DFT results

crystal; space group; case; theory; mean Bader charge per atom for 3 Ge atoms lying 2.6 Å from the defect center [e]; mean Bader charge per atom for 3 Ge atoms lying 3.3 Å from the defect center [e]; mean Bader charge per atom for 5 Ge atoms lying 4.0 Å from the defect center [e]; mean Bader charge per atom for 2 Ge atoms lying 4.3 Å from the defect center [e]; mean Bader charge per atom for 3 Ge atoms lying 4.8 Å from the defect center [e]
diamond-cubic Ge; Fd-3m; C on Ge's site next to Sn on Ge's site, at the measured lattice, charge 0; DFT (r2SCAN); 0.34; -0.10; -0.01; 0.00; -0.01